crystal & symmetry & method & computed band gap [eV] \\
\hline
NaAlGe & P4/nmm & r2SCAN0 & 0.52 \\